Within HSE06 hybrid DFT, vanadium at the silicon position neighboring fluorine in an interstitial position in 4H-SiC (4H polytype, charge -2, spin 1, on the hexagonal site of Si, about Cs symmetry, nucleus: F with 2 Si at 1.86 Å and 1 V at 1.92 Å, part of the defect, 1.92 Å from the atom with the most spin) (remark: in a test radical the isotropic part was over 25% off the all-electron value) is found to have a smallest-magnitude ¹⁹F HFC tensor principal component of -5.66 MHz, a ¹⁹F principal hyperfine coupling constant (intermediate in magnitude) of 6.15 MHz, a ¹⁹F principal hyperfine coupling constant (largest in magnitude) of -16.2 MHz and a core-electron contribution A1c to the ¹⁹F Fermi contact term of -1.95 MHz.